r²SCAN+rVV10 predicts that one Ne atom in amorphous GeS2 (at one cell's bottleneck, centred 2.39 Å from the nearest atom of the undisturbed glass, closest contact Ne to S 2.75 Å, at the transition state) (remark: a learned potential made the glass; the barrier is only a lower bound for its path; the top is approximate, as no saddle converged) has a harmonic vibrational frequency of the guest's highest mode with the glass atoms frozen of 200 1/cm and a 2nd highest harmonic vibrational wavenumber of the guest in the rigid glass of 90 1/cm.